First-principles data

| Formula | Space group | Case | Functional | Remark | Result | expt. |
|---|---|---|---|---|---|---|
| CuZnPI | Pmm2, No. 25 | P = 1 GPa | vdW-DF-C09 | - | density of states N(E) averaged over approximately EF ± 0.2 eV 0.358 states/eV per atom; average electron speed at the Fermi level 4.480 10⁵ m/s | - |
| Zr₂Ag | I4/mmm, No. 139 | - | r2SCAN meta-GGA | without LO-TO splitting | highest optical phonon frequency at Γ 206 cm^-1 | - |
| thortveitite-type Zn₂V₂O₇ | - | +3% isotropic strain within the (010) plane | DFT (PBEsol) | - | first-shell Zn bond distance (max.) 2.368 Å; relative change in the (010) interplanar spacing -3.528 % | - |
| wurtzite GaP | P63mc | +1.5% biaxial strain in the (0001) plane | r2SCAN meta-GGA | - | lowest zone-center optical phonon frequency (negative if imaginary) 82.00 cm^-1; average high-frequency dielectric constant 9.303; long-wavelength refractive index n∞ averaged over polarisation directions 3.050 | unstrained GaP (F-43m): electronic permittivity 9.036 (300 K), refractive index 3.2 (optical region) |
| Ag₂CrOF₄ | Cmc2₁, No. 36 | - | PBE+U | - | volume 15.2 Å^3/atom | - |
| CoAl | P2/m, No. 10 | - | WC | - | net magnetic moment μ 0.18 μB per atom | - |
| Hf₃ZrN₄ | C2/m, No. 12 | -3% isotropic strain within the (010) plane | MACE-MPA-0 (machine-learned potential) | - | volume 11.4 Å^3/atom | - |
| Pb2HfTiO6 | P4/mmm | - | DFT-LDA | doubtful | electron effective mass m* 0.70 m_0 | - |
| AgCuAl | Imm2, No. 44 | +3% uniaxial deformation along [001], cell otherwise fixed | r2SCAN meta-GGA | - | calculated bandgap energy 0.00 eV | - |
| MnFePtPd | Pmmm, No. 47 | - | DFT (PBE) | - | largest single-site spin moment (m_max) 3.349 Bohr magnetons | - |
| B₂NSb | P6̄m2, No. 187 | - | rev-vdW-DF2 | - | volume 15.4 Å^3/atom | - |
| Cd₄HgS₅ | Imm2, No. 44 | - | DFT (PBEsol) | - | B0 61 GPa | - |